First-principles data

Compound, Space group, Functional, Bulk modulus B [GPa]
N1 Ru1 Zr1, #129, MACE-MPA-0 (machine-learned potential), 241
Pt8Cu2ZnHg, I4/mmm, MACE-MPA-0 (machine-learned potential), 195
Na1 O5 P1 Zr1, #15, PBEsol, 75
Fe7 Pd1, #166, PBEsol, 175